First-principles data

When Pt13Cu3 [Amm2] is calculated with DFT-r2SCAN, the formation energy is -0.1 eV atom⁻¹.
When V4CrPt5 [P4/mmm] is calculated with DFT-r2SCAN, the formation energy is -0.6 eV atom⁻¹.
When orthorhombic Rb₅RuO₄F₂ [Amm2] is calculated with DFT-r2SCAN, the formation energy is -1.9 eV atom⁻¹.
When tetragonal Cs₂CaYbAs₂ [P4̄m2] is calculated with r2SCAN+rVV10, the formation energy is -1.1 eV atom⁻¹.
We ran r2SCAN+rVV10 on triclinic C₁₃H₁₀O₃S₄ [P1̄] and found that its formation energy is -0.1 eV atom⁻¹.
We ran DFT-r2SCAN on orthorhombic Ca₆Pt₅Ag [Cmmm] and found that its formation energy is -0.8 eV atom⁻¹.
We ran DFT-r2SCAN on LaMgIrSi2 [I-4m2] and found that its formation energy is -0.8 eV atom⁻¹.
We ran DFT-r2SCAN on ScMnNiSi2 [I-4m2] and found that its formation energy is -0.7 eV atom⁻¹.
When monoclinic Rb₃ErSc₂S₆ [C2/m] is calculated with r2SCAN+rVV10, the formation energy is -2.1 eV atom⁻¹.
When monoclinic C₁₂H₁₀O₂ [P2₁/c] is calculated with r2SCAN+rVV10, the formation energy is 0.0 eV atom⁻¹.
When Li2GeBr4 [Fdd2] is calculated with r2SCAN+rVV10, the formation energy is -1.2 eV atom⁻¹.
When monoclinic C₃H₅NO [P2₁/c] is calculated with r2SCAN+rVV10, the formation energy is -0.3 eV atom⁻¹.
We ran DFT-r2SCAN on Sr2BeReN4 [P21/m] and found that its formation energy is -1.0 eV atom⁻¹.
When orthorhombic HfRhCu [Cmcm] is calculated with DFT-r2SCAN, the formation energy is -0.6 eV atom⁻¹.
When cubic Fr₂PmAgBr₆ [Fm3̄m] is calculated with r2SCAN+rVV10, the formation energy is -1.8 eV atom⁻¹.
We ran DFT-r2SCAN on cubic SrAu₄Te [F4̄3m] and found that its formation energy is -0.5 eV atom⁻¹.
We ran r2SCAN+rVV10 on triclinic C₁₇H₁₃NO₃ [P1̄] and found that its formation energy is -0.1 eV atom⁻¹.
When trigonal CsMgCrF₆ [P312] is calculated with r2SCAN+U, the formation energy is -3.3 eV atom⁻¹.
We ran DFT-r2SCAN on monoclinic AgIrF₆ [C2/m] and found that its formation energy is -1.6 eV atom⁻¹.
When Zr2Ni4GaAl [P-3m1] is calculated with DFT-r2SCAN, the formation energy is -0.6 eV atom⁻¹.
When CsZnZrTe3 [P21/m] is calculated with r2SCAN+rVV10, the formation energy is -1.0 eV atom⁻¹.
We ran DFT-r2SCAN on tetragonal Ac₃PN₅ [I4/mcm] and found that its formation energy is -1.3 eV atom⁻¹.
We ran DFT-r2SCAN on triclinic Ag₃Ga₄ [P1̄] and found that its formation energy is 0.0 eV atom⁻¹.
When monoclinic NiPtSe₄ [P2/m] is calculated with r2SCAN+rVV10, the formation energy is -0.4 eV atom⁻¹.